Simulation summary

With HSE06 ΔSCF on r2SCAN+rVV10 geometries, we obtain for a surface Hf atom (bonded to 6 O, and to Cl of the adsorbate; 0.9 Å below the adsorbate-free surface's top heavy atom; one of 2 alike) beside intact adsorbed SiCl4 on bare monoclinic HfO2(-111) (coverage 0.76 per nm²) (remark: its lab check passed, but had no case like this; at best metastable, as a reacted form is lower; less sure for a transition metal in a compound) a core-level Hf 4f7/2 binding-energy shift (relative to the substrate's own line) of 0.17 eV.